Calculations on the (001) surface of orthorhombic NiGe [Pnma] (no spin) with r2SCAN meta-GGA yield an E_vac − E_F of 4.55 eV.
With r2SCAN meta-GGA, we obtain for the (20-21) surface of Ni6Si2B [P-62m] (no spin) an E_vac − E_F of 4.93 eV.
Calculations on the (116) facet of tetragonal Fe₅Ga₂Al [No. 139] with r2SCAN meta-GGA yield an E_vac − E_F of 4.50 eV.
With r2SCAN meta-GGA, we obtain for the (100) facet of monoclinic PtHg [No. 12] an E_vac − E_F of 4.83 eV.
Calculations on the (02-21) facet of trigonal strontium digermanide [No. 164] with r2SCAN meta-GGA yield an E_vac − E_F of 3.56 eV.
With r2SCAN meta-GGA, we obtain for the (001) facet of orthorhombic ZrPd₂Pt [No. 63] an E_vac − E_F of 4.74 eV.
Calculations on the (114) facet of tetragonal Co₈Ni₃Pt₅ [No. 123] with r2SCAN meta-GGA yield an E_vac − E_F of 5.04 eV.
Calculations on the (130) surface of Nb3SiC [Cmcm] with r2SCAN meta-GGA yield an E_vac − E_F of 4.33 eV.
With r2SCAN+rVV10, we obtain for the (101) facet of monoclinic Tc₂SBr₂Cl₄ [No. 12] an E_vac − E_F of 6.38 eV.
With r2SCAN meta-GGA, we obtain for the (100) facet of orthorhombic Mn₉CoGe₄ [No. 23] an E_vac − E_F of 4.08 eV.
Calculations on the (110) facet of tetragonal Co₃Si [No. 82] with r2SCAN meta-GGA yield an E_vac − E_F of 4.58 eV.
In the lab, GeTe (R3m) shows a work function of 4.8 eV (2e+20 carriers per cm³, p-type, from Al-Al2O3-GeTe junction, tunnelling). With r2SCAN+rVV10, we obtain for the (130) facet of orthorhombic germanium telluride [No. 63] an E_vac − E_F of 4.24 eV.